Computed values

We ran BEEF-vdW on rev-vdW-DF2 geometries on an ordered monolayer of the thiol C11H24OS (R-SH → RS* + ½ H2, R = 11-hydroxyundecyl) on bare Cu(111) (4.55 molecules per nm², 1 per cell) (remark: this kind of calculation missed its lab check; without the metal adatoms that real thiolates bind; such changes were mostly too negative) and found that its change in work function on coating is -0.60 eV.
We ran optB88-vdW on rev-vdW-DF2 geometries on an ordered monolayer of the carboxylic acid C13H10O2 (R-COOH → RCOO* + H*, R = biphenyl-4-yl, H* on a surface anion) on unmodified Cu$_{2}$O (111) surface (3.23 molecules per nm², 1 per cell) (remark: this kind of calculation missed its lab check; such changes were mostly too negative; a non-stoichiometric surface may be more stable; protons moved, so the layer isn't quite the equation's product; includes a rearrangement of the surface) and found that its change in work function on coating (the step in the vacuum level, with no band bending) is -1.57 eV.